Calculated properties

[BLYP] W₂MoGe₂Si₄ (Fmm2, No. 42): density of states within about 0.2 eV of the Fermi level = 0.120 states/eV per atom
[DFT (r2SCAN)] manganese silicon nitride (P6₃/mmc, No. 194), in the unit cell of MnCN₂: density of states within about 0.2 eV of the Fermi level = 0.335 states/eV per atom, largest spin moment on one atom = 3.371 μB
[vdW-DF3-opt1] Au₃Ni₄In₂ (C2/m, No. 12): density of states within about 0.2 eV of the Fermi level = 0.512 states/eV per atom
[hybrid DFT (HSE06)] CdPt₅Pd₂ (I4/mmm, No. 139), +3.6% [001]/[100] shear strain: density of states within about 0.2 eV of the Fermi level = 0.643 states/eV per atom, shear stress = 2.492 GPa
[WC] niobium monosulfide (P-6m2, No. 187), ε_biax = +1.5% in the (0001) plane: density of states within about 0.2 eV of the Fermi level = 0.653 states/eV per atom, mean Fermi velocity = 5.379 10⁵ m/s
[DFT-PBEsol] Zr₄TiIn₅ (P4/mmm, No. 123): density of states within about 0.2 eV of the Fermi level = 0.705 states/eV per atom
[DFT-PBEsol] Co4Pt5Cu (P4/mmm), +3% biaxial strain in the (001) plane: density of states within about 0.2 eV of the Fermi level = 1.137 states/eV per atom, spin polarisation near the Fermi level = -65.83 %, largest spin moment on one atom = 1.934 μB, orbital moment of the most magnetic element = 0.083 μB, energy relative to the unstrained cell = 21.58 meV/atom, mean in-plane stress, positive in tension = 8.113 GPa
[DFT (r2SCAN)] MnAu₂Ag₆ (P-1, No. 2), -1% axial strain in the [100] direction: density of states within about 0.2 eV of the Fermi level = 0.305 states/eV per atom, spin polarisation near the Fermi level = -13.58 %, largest spin moment on one atom = 4.133 μB